DFT results

We ran vdW-DF-C09 on the (100) face of α-copper metavanadate (space group P-1) (13.3 Å film) (remark: doubtful: it includes the strain energy of another functional's geometry) and found that its surface energy σ is 0.87 J m⁻².
When the (100) face of Ga5P2As3 (space group Imm2) (5.9 Å film) is calculated with PBE (remark: doubtful: it includes the strain energy of another functional's geometry), the surface energy σ is 0.70 J m⁻².
We ran PBEsol on the (0001) face of Ag3Zn (space group P6_3/mmc) (6.9 Å film) and found that its surface energy σ is 0.97 J m⁻².
We ran PBE on the (010) face of CuCdGe (space group Ima2) (9.5 Å film) (remark: doubtful: it includes the strain energy of another functional's geometry) and found that its surface energy σ is 0.80 J m⁻².
We ran PBEsol on the (111) surface of fluorite CdF2 (space group Fm-3m) (9.5 Å film) (remark: doubtful: it includes the strain energy of another functional's geometry) and found that its surface energy σ is 0.61 J m⁻².
We ran LDA on the (110) surface of ScAlN2 (space group P4/mmm) (8.6 Å film) (remark: doubtful: it includes the strain energy of another functional's geometry) and found that its surface energy σ is 1.32 J m⁻².
We ran PBEsol on the (100) face of Au3Pd (space group I4/mmm) (4.1 Å film) and found that its surface energy σ is 1.43 J m⁻².
We ran spline MEAM (force field) on the (110) face of tungsten (space group Im-3m) (8.9 Å film) and found that its surface energy σ is 2.92 J m⁻². When W (Im-3m) is measured, the mean surface energy is 2.9 J/m².
We ran SevenNet-l3i5 (machine-learned potential) on the (010) surface of WMo2 (space group Fmmm) (8.9 Å film) and found that its surface energy σ is 2.83 J m⁻².
When the (111) face of awaruite (FeNi3) (8.1 Å film) is calculated with PBE (remark: doubtful: it includes the strain energy of another functional's geometry), the surface energy σ is 1.98 J m⁻².
When the (100) face of FeLaSi (space group P4/nmm) (12.1 Å film) is calculated with PBEsol (remark: doubtful), the surface energy σ is 1.57 J m⁻².
We ran PET-MAD-S 1.6 (machine-learned potential) on the (11-20) face of tungsten phosphide (space group P-6m2) (8.0 Å film) and found that its surface energy σ is 2.42 J m⁻².
We ran PBE on the (11-20) face of Ge2TeSe (space group R3m) (6.1 Å film) (remark: doubtful: it includes the strain energy of another functional's geometry) and found that its surface energy σ is 0.35 J m⁻².
When the (110) surface of α-MoSi2 (space group I4/mmm) (11.4 Å film) is calculated with LDA (remark: doubtful: it includes the strain energy of another functional's geometry), the surface energy σ is 2.50 J m⁻².
We ran PBEsol on the (100) face of Cd5S2Se2Te (space group Imm2) (6.4 Å film) and found that its surface energy σ is 0.36 J m⁻².
We ran LDA on the (001) surface of rock-salt HfC (space group Fm-3m) (4.6 Å film) and found that its surface energy σ is 2.24 J m⁻². In the lab, HfC (phase not stated) shows a mean surface energy of 1.825 J/m² (1773 K, multiphase equilibrium).
When the (100) face of NbTiGeSi3 (space group C2) (4.2 Å film) is calculated with PBE (remark: doubtful: it includes the strain energy of another functional's geometry), the surface energy σ is 1.50 J m⁻².
We ran r2SCAN on the (100) face of GaIn2Te3 (space group Immm) (8.7 Å film) (remark: doubtful: it includes the strain energy of another functional's geometry) and found that its surface energy σ is 0.34 J m⁻².
When the (10-11) face of hexagonal GST124 (space group R-3m) (7.5 Å film) is calculated with MACE-MPA-0 (machine-learned potential), the surface energy σ is 0.16 J m⁻².
When the (110) surface of AlN (space group F-43m) (7.8 Å film) is calculated with MACE-MPA-0+D3(BJ) (machine-learned potential), the surface energy σ is 2.65 J m⁻².
We ran PBE on the (001) face of zirconium disulfide (space group P2_1/c) (9.3 Å film) (remark: doubtful: it includes the strain energy of another functional's geometry) and found that its surface energy σ is 0.81 J m⁻².
When the (010) face of Al2Ni3Be (space group Cmmm) (12.0 Å film) is calculated with MACE-MPA-0 (machine-learned potential), the surface energy σ is 1.54 J m⁻².
When the (10-10) face of Cu5W (space group P6_322) (11.6 Å film) is calculated with PBEsol, the surface energy σ is 2.38 J m⁻².
When the (100) face of anatase titanium dioxide (7.6 Å film) is calculated with optB88-vdW, the surface energy σ is 0.81 J m⁻². Measurements on TiO2 (anatase, I41/amd) find a mean surface energy of 0.74 J/m² (anhydrous surface).
We ran PET-OMat-S (machine-learned potential) on the (010) face of PdPtGe2 (space group Pmn2_1) (17.4 Å film) and found that its surface energy σ is 1.16 J m⁻².
When the (10-10) face of SnKAs (space group P6_3mc) (3.6 Å film) is calculated with PBEsol, the surface energy σ is 0.44 J m⁻².
When the (110) face of R-niobium(V) oxide (11.0 Å film) is calculated with PBE (remark: doubtful: it includes the strain energy of another functional's geometry), the surface energy σ is 0.54 J m⁻².
We ran PBEsol on the (110) face of vacancy-ordered double perovskite cesium tin(IV) chloride (space group Fm-3m) (7.3 Å film) and found that its surface energy σ is 0.09 J m⁻².
When the (110) face of zinc-blende copper(I) chloride (13.4 Å film) is calculated with PBE (remark: doubtful: the cells may differ in a second way, such as a distortion that only some of them made, so their differences needn't come from the stated change), the surface energy σ is -0.12 J m⁻².
We ran r²SCAN+rVV10 on the (001) face of ruthenium(IV) oxide (space group P4_2/mnm) (4.6 Å film) (remark: doubtful: it includes the strain energy of another functional's geometry) and found that its surface energy σ is 2.53 J m⁻².
We ran PET-OMAD-S (machine-learned potential) on the (001) face of CrB-type calcium monosilicide (space group Cmcm) (7.7 Å film) and found that its surface energy σ is 0.90 J m⁻².
We ran PBEsol on the (010) face of silica (space group Cc) (13.1 Å film) and found that its surface energy σ is 1.86 J m⁻². Experimentally, SiO2 (amorphous) has a mean surface energy of 0.259 J/m² (296 K, surface enthalpy, dried precipitated silica gel, heat of solution calorimetry).